First-principles data

Formula & Space group & Method & Remark & top zone-centre optical mode [cm^-1] \\
\hline
tetragonal In$_4$BPAs$_4$ & I4mm, no. 107 & GFN1-xTB (tight binding) & without LO-TO splitting & 674 \\